r2SCAN run on copper germanium sulfide (Cu2GeS3) (Imm2, No. 44), cadmium dopant on a copper site, 1 of 10 replaced finished: density of states within about 0.4 eV of the Fermi energy = 0.128 states/eV per atom
LDA run on CrMn3Te8 (R-3m, No. 166) finished: density of states within about 0.4 eV of the Fermi energy = 0.541 states/eV per atom, spin polarisation near the Fermi level = 15.61 %, maximum spin magnetic moment on a single atom = 3.164 μ_B
r2SCAN run on Al4PdRu3 (Pmmm, No. 47), neutral vacancy on the aluminum sublattice (next to 6 Al, 2 Pd and 6 Ru), supercell of 32 atoms finished: density of states within about 0.4 eV of the Fermi energy = 0.607 states/eV per atom
r²SCAN+rVV10 run on D03 Fe3Ga, germanium dopant on a gallium site, 1 of 8 replaced finished: density of states within about 0.4 eV of the Fermi energy = 0.751 states/eV per atom, spin polarisation near the Fermi level = -54.62 %, net spin magnetization integrated over the cell = 60.19 μ_B, maximum spin magnetic moment on a single atom = 2.669 μ_B
r2SCAN run on Ga5LaPd (P4/mmm, No. 123), neutral carbon at an interstitial site, supercell of 28 atoms finished: density of states within about 0.4 eV of the Fermi energy = 0.333 states/eV per atom
PBEsol run on Hf4Sc3Zr4 (P-1, No. 2), neutral vacancy on the scandium sublattice (next to 5 Hf, 2 Sc and 5 Zr), supercell of 44 atoms finished: density of states within about 0.4 eV of the Fermi energy = 1.349 states/eV per atom
OFR2 run on HfN2W (P-6, No. 174), molybdenum dopant on a tungsten site (3-fold site), 11.1% Mo substitution finished: density of states within about 0.4 eV of the Fermi energy = 0.157 states/eV per atom
SOGGA run on NiZn3Zr2 (P63/mmc, No. 194), tungsten dopant on a zirconium site, 1 of 12 replaced finished: density of states within about 0.4 eV of the Fermi energy = 0.882 states/eV per atom
HISS run on OY4 (Pm-3m, No. 221), chlorine dopant on an oxygen site, 1 of 8 replaced finished: density of states within about 0.4 eV of the Fermi energy = 1.055 states/eV per atom
r²SCAN+rVV10 run on BaIn6Zn (P4/mmm, No. 123) finished: density of states within about 0.4 eV of the Fermi energy = 0.280 states/eV per atom
r²SCAN+rVV10 run on MgPt8 (I4/mmm), Cu substituting for Pt (next to 1 Mg and 11 Pt), 1 in 24 finished: density of states within about 0.4 eV of the Fermi energy = 0.931 states/eV per atom
PBEsol run on As2Nb3P2Ta (Cm, No. 8) finished: density of states within about 0.4 eV of the Fermi energy = 0.239 states/eV per atom, E_mix (ref. Nb2AsP and Ta2AsP, both Cm) = -2.974 meV/atom
revTPSS run on Al2In2NPAs2 (Pmm2) finished: density of states within about 0.4 eV of the Fermi energy = 0.064 states/eV per atom
HSE12 run on Nb2TaW5 (I4/mmm, No. 139), neutral vacancy on the niobium sublattice, supercell of 32 atoms finished: density of states within about 0.4 eV of the Fermi energy = 0.473 states/eV per atom
rVV10 run on InSb3SeTe5 (R3m, No. 160) finished: density of states within about 0.4 eV of the Fermi energy = 0.224 states/eV per atom
BEEF-vdW run on HfN6Nb3Ta2 (P-6m2, No. 187), sulfur dopant on a nitrogen site (next to 6 Nb), 1 of 24 replaced finished: density of states within about 0.4 eV of the Fermi energy = 0.241 states/eV per atom